Simulation summary

| compound | space group | system | theory | remark | result |
|---|---|---|---|---|---|
| Ga2CuAgTe2Se2 | C2, No. 5 | missing Ag atom (VAg), at the allowed chemical potentials that minimize its formation energy | r²SCAN+rVV10 with HSE06 band edges | - | formation energy with Fermi level at valence band top (charge 0) 0.46 eV; formation energy with Fermi level at valence band top (charge -1) 0.51 eV |
| edgarbaileyite (Hg6Si2O7) | - | interstitial H atom (H_i) | r²SCAN with HSE06 band edges | further charges may be stable | transition level above valence band (+1/0) 2.30 eV; transition level below conduction band (+1/0) 0.06 eV |
| wurtsalt ZrZnN2 | - | Al substituting for Zn (AlZn), reservoirs: phases into which the host would decompose | r²SCAN with HSE06 band edges | - | formation energy with Fermi level in mid gap 0.58 eV |
| B4 ZnO | - | Na substituting for Zn (NaZn), at the allowed chemical potentials that minimize its formation energy | r²SCAN with HSE06 band edges | further charges may be stable | formation energy with Fermi level at valence band top (charge -1) 2.29 eV |
| BaGeSi3O9 | P-6c2, No. 188 | Sb substituting for Ge (SbGe), at the allowed chemical potentials that minimize its formation energy | r²SCAN with HSE06 band edges | - | formation energy with Fermi level in mid gap -0.05 eV |
| Bi6MgO16S2(100) surface | C2, No. 5 | top layer O, then O | r2SCAN | - | outer atoms move out from slab middle (O) -0.13 Å |
| ordered In0.5Al0.5As | R3m, No. 160 | missing Al atom (VAl) | r²SCAN+rVV10 with HSE06 band edges | further charges may be stable | transition level above valence band (+1/0) 0.47 eV; transition level below conduction band (+1/0) 0.92 eV; transition level above valence band (0/-3) 0.73 eV; transition level below conduction band (0/-3) 0.65 eV |
| ordered SiSe0.5S1.5 | Cm, No. 8 | - | r²SCAN+rVV10 | - | energy above hull 13 meV/atom; cohesive energy 4.27 eV/atom; density 2.52 g/cm³ |
| Ba3AsN(100) surface | C2/m, No. 12 | top layer BaAs, then 2 Ba, from the bulk band edges | HSE06 | - | electron affinity 1.48 eV |
| alpha-V2Mg2O7 | - | N substituting for O (N_O), Wyckoff position 4e (0.17, 0.13, 0.96), at the chemical potential limit most favorable to the defect | r²SCAN with HSE06 band edges | further charges may be stable | formation energy with Fermi level in mid gap 3.75 eV |
| Nb2O5 | P1, No. 1 | W substituting for Nb (WNb), 1a site at (0.71, 0.47, 0.0) | HSE06 | - | transition level above valence band (+1/0) 3.04 eV; transition level below conduction band (+1/0) 0.01 eV |
| double perovskite TaYSr2O6(10-1) surface | - | top layer O, then O and O | r2SCAN | - | filled surface states above valence top 0.49 eV; tensile surface stress averaged over directions 1.6 N/m |